Simulation summary

Crystal & Space group & System & Method & Computed largest gap near E$_{F}$ [eV] & Computed energy of the lowest unoccupied state relative to the highest occupied state [eV] \\
\hline
Ga$_{2}$Al$_{2}$P$_{3}$As & P1, No. 1 & P$_\text{As}^{0}$ center (next to 2 Al and 2 Ga), 32 atoms per supercell & PBEsol+D3(BJ) & 1.318 & 1.318 \\